At the PBEsol ΔSCF on r²SCAN+rVV10 geometries level, a surface N atom (bonded to 2 H, and to C of the adsorbate; 1.7 Å above the adsorbate-free surface's top heavy atom) beside reacted MeCHO (turned into C2H6NO (with NH2 from the slab, on Si)) on β-Si3N4 (0001) facet functionalized with NH2 at 6.0/nm² and NH at 6.0/nm² (θ = 0.67 nm⁻²) (remark: its lab check passed, but had no case like this; other products may be lower) shows a N 1s core-level binding energy (CLBE, from the surface's pre-adsorption vacuum level, aligned to one measured peak) of 403.10 eV and a N 1s CLS relative to the substrate component of 2.55 eV.
According to PBEsol ΔSCF on r²SCAN+rVV10 geometries, an N atom (in a molecule with no bond to the surface; bonded to 2 C and Si; accepting an H bond from O) of intact adsorbed SiH2(NEt2)2 on a-SiO2 with OH coverage of 4.1 nm⁻² (θ = 0.69 nm⁻²) (remark: its lab check passed, but had no case like this; one small patch, and a learned potential made the glass; the surface is metastable, as it has a lower form) has a N 1s core-level binding energy (CLBE, from the surface's pre-adsorption vacuum level, aligned to one measured peak) of 404.03 eV.